First-principles data

formula  system  theory  remark  ΔE_B(Zn 1s, initial state) with respect to the pristine-film Zn average [eV]  initial-state Zn 1s core-level shift (CLS) from the same atom's binding energy in the pristine structure [eV]
amorphous InGaZnO4 of low density (5.53 g/cm³)  Zn atom (with a share of the trapped electrons; neighbours O at 2.03, 2.05 and 2.09 Å; nearest metal In at 2.57 Å; 2.01 Å from the defect) at an O vacancy holding one H (charge -1; as H on metal; the missing O was bonded to 3 In and 1 Zn; nearest metals In at 1.7 Å, Zn at 2.0 Å, In at 2.5 Å, In at 2.7 Å and In at 2.8 Å)  DFT (r2SCAN)  not checked against measurements; a learned potential made the glass; it may ionize in a larger cell; metals trap two of the electrons, and in HSE06 such forms are almost never as stable as charge +1; without the cell's charged background, about 0.2 eV higher per unit of positive charge; with the core hole its sign may differ  0.73  0.19